| compound | space group | theory | result |
|---|---|---|---|
| VPaCd2O6 | R3, no. 146 | r2SCAN | net magnetization 0.20 μ_B/atom |
| FeMgP | P4/nmm, no. 129 | r2SCAN | D(E_F) 0.033 per eV per atom |